Calculated properties

We ran PBEsol on Cd substituting for Ag in AgInSn2 (space group P4/mmm) (1 in 9) (remark: doubtful) and found that its density of states N(E) averaged over approximately EF ± 0.4 eV is 0.372 states/eV per atom.
When bromine on the selenium site in ordered Hg0.5Zn0.5S0.75Se0.25 (space group Cm, monoclinic) (1 in 4) is calculated with HSE06, the substitution energy E_sub is 0.9 eV.
We ran BLYP on a (001)-oriented surface of LaCaSi2 (space group Cmcm, orthorhombic) (13.1 Å film) and found that its calculated band-gap energy is 0.0 eV.
We ran mBEEF on neutral antisite palladium on the silver sublattice (13-fold site) in Ag7Pd2 (space group P-62m, hexagonal) (27-atom cell) and found that its density of states N(E) averaged over approximately EF ± 0.4 eV is 0.295 states/eV per atom.
We ran HSE06 on PbCoNb (space group F-43m, cubic) and found that its effective mass of electrons is 0.80 m₀.
When a (101)-oriented surface of TlKCl4 (space group I41/a, tetragonal) (12.6 Å film) is calculated with TPSS (remark: doubtful: it includes the strain energy of another functional's geometry), the E_surf is 0.1 J/m^2.
When a slab model of the (100) surface of PtCo2Mo (about 7 Å thick, with Ir for the outermost Co) is calculated with TM, the magnetization M is 0.3 μ_B/atom.
We ran vdW-DF3-opt1 on In3Hf12Mg (space group P4/mmm, tetragonal) and found that its density of states N(E) averaged over approximately EF ± 0.4 eV is 0.869 states/eV per atom.
We ran mBEEF on bismuth on the tellurium site in NbZrSe2Te2 (space group P2/m, monoclinic) (1 in 8) (remark: doubtful: it includes the strain energy of another functional's geometry) and found that its substitution energy E_sub is 1.3 eV.
We ran PBEsol+SOC on Ce substituting for Ba in BaTiO3 (space group Amm2) (1 in 6) (remark: doubtful: the moment doesn't fit the electron count, so bands are partly filled on this k-mesh) and found that its total spin moment ms of the cell is 0.866 μB, its largest local spin magnetic moment μ_spin is 0.817 μB and its maximum absolute local orbital moment is 0.700 μB.
We ran PBEsol+DMFT on CrMgP2O7 (space group C2, monoclinic) and found that its largest lasting magnetic moment of any d shell in the paramagnetic regime is 3.928 μB and its highest instantaneous on-site magnetic moment of the d electrons is 3.967 μB.
When Mo4Co3 (space group P6/mmm) is calculated with PET-OMat-S (machine-learned potential), the elastic stiffness constant C44 is 99.25 GPa, the Poisson's ratio (Hill) is 0.273, the polycrystalline longitudinal sound velocity is 6.432 km/s, the isotropic aggregate VS is 3.596 km/s and the elastic Debye temperature θD is 502.8 K.
When a (100)-oriented surface of LuHOSe (space group P21/m, monoclinic) (5.1 Å film) is calculated with HSE06, the calculated band-gap energy is 3.5 eV.
When a (100)-oriented surface of In2ScYN4 (space group I-4m2, tetragonal) (11.8 Å film) is calculated with HSE06, the calculated minimum vertical band gap is 2.110 eV.
We ran PBE0-1/3 on ordered PbS0.5Se0.25Te0.25 (space group C2, monoclinic) and found that its calculated largest gap near EF is 1.844 eV and its calculated gap between the highest occupied and lowest unoccupied levels is 1.844 eV.
We ran HSE06 on lanthanum on the calcium site in kutnahorite (MnCaC2O6) (1 in 4) (remark: doubtful: it includes the strain energy of another functional's geometry) and found that its substitution energy E_sub is 2.2 eV.
We ran r²SCAN on Re substituting for Al in CuAl2O4 (space group Fd-3m) (1 in 8) and found that its density of states N(E) averaged over approximately EF ± 0.4 eV is 0.316 states/eV per atom, its spin polarization near EF is -42.40 %, its total spin moment ms of the cell is 4.224 μB and its largest local spin magnetic moment μ_spin is 1.327 μB.
When the (110) surface of Hf2MnIn (space group P4/mmm) (4.4 Å film) is calculated with PBEsol, the E_vac − EF is 4.2 eV.
We ran LDA on the neutral oxygen interstitial in Ru2Mg2P (space group C2/m, monoclinic) (30-atom cell) and found that its density of states N(E) averaged over approximately EF ± 0.4 eV is 0.393 states/eV per atom.
We ran PBEsol on neutral antisite vanadium on the titanium sublattice in VTiCrSe4 (space group P1, triclinic) (35-atom cell, from the pure elements) (remark: doubtful: it relaxed to a cell whose proportions differ from the given one's by over 8%) and found that its formation energy is 1.1 eV.
We ran r²SCAN on Mo2Zr3 (space group I4/mmm, tetragonal) and found that its volume is 20 Å^3/atom.
When YScSn (space group P4/nmm) is calculated with r2SCAN+rVV10 (remark: doubtful: it includes the strain energy of another functional's geometry), the enthalpy of formation is -0.8 eV/atom.
We ran r2SCAN+SOC on a (110)-oriented surface of Cu4Pt (space group I4/mmm, tetragonal) (7.7 Å film) (remark: doubtful: it includes the strain energy of another functional's geometry) and found that its E_surf is 1.8 J/m^2.
When a (001)-oriented surface of W2Ti (space group I4/mmm, tetragonal) (14.2 Å film) is calculated with MVS, the density of states N(E) averaged over approximately EF ± 0.2 eV is 0.998 states/eV per atom.
We ran EAM (force field) on CoAg2Al2 (space group R3m) and found that its lowest ω_opt(Γ) (< 0 if imaginary) is 46.95 cm-1.
When a (111)-oriented surface of IrMn3 (space group Pm-3m, cubic) (8.2 Å film) is calculated with HSE06 (remark: doubtful: the run may have ended in a false, metastable or unconverged electronic or spin state), the density of states N(E) averaged over approximately EF ± 0.2 eV is 0.409 states/eV per atom, the spin polarization near EF is 23.30 % and the largest local spin magnetic moment μ_spin is 3.822 μB.
When a (10-10)-oriented surface of GaRhZr (space group P-62m, hexagonal) (6.2 Å film) is calculated with HSE06, the calculated band-gap energy is 0.0 eV.
When a (110)-oriented surface of AlNiRh2 (space group Fm-3m, cubic) (6.2 Å film) is calculated with LDA (remark: doubtful: it includes the strain energy of another functional's geometry), the E_surf is 2.5 J/m^2.
We ran r²SCAN on a (001)-oriented surface of Y3PSb2 (space group I4/mmm, tetragonal) (8.9 Å film) and found that its E_surf is 0.5 J/m^2.
We ran r²SCAN on a (001)-oriented surface of Au2PdMg8 (space group Immm, orthorhombic) (6.2 Å film) (remark: doubtful) and found that its density of states N(E) averaged over approximately EF ± 0.2 eV is 0.369 states/eV per atom.
When a (010)-oriented surface of Al2GaRu3 (space group Cmmm, orthorhombic) (12.6 Å film) is calculated with HSE06, the E_vac − EF is 4.9 eV.
We ran r2SCAN+SOC on a (010)-oriented surface of InAuPt2La3Mg2 (space group Amm2, orthorhombic) (6.6 Å film) (remark: doubtful: it includes the strain energy of another functional's geometry) and found that its E_surf is 1.2 J/m^2.